Compound; Space group; Case; Method; Result
HfSnSi₂O₈; Pm; -; GGA-PBE; volume 10.3 Å³/atom
La₂PbZrO₆; R3̄; -; SevenNet-l3i5 (machine-learned potential); "elastic constant C44 34.22 GPa; Poisson's ratio (Hill average) 0.310; longitudinal speed of sound in a polycrystal 4.575 km/s; transverse speed of sound in a polycrystal 2.402 km/s; elastic Debye temperature 311.2 K"
rock-salt AgCl; Fm-3m; on the lattice of NaCl; GGA-PBE; "mean distance to the nearest neighbour 2.847 Å; mean distance from the Ag site to its 6 nearest neighbours 2.847 Å"
Si₂CN₄; Aea2; +1.2% biaxial strain in the (001) plane; PET-MAD-S 1.6 (machine-learned potential); volume 13.4 Å³/atom